Calculated properties

NbTiSi2 in Pmmm, No. 47
functional: revPBE
density of states within about 0.2 eV of the Fermi level: 0.602 states/eV per atom
mean Fermi velocity: 4.511 10⁵ m/s

Ti4TaN5 in Immm, No. 71
functional: GGA-PBEsol
density of states within about 0.2 eV of the Fermi level: 0.427 states/eV per atom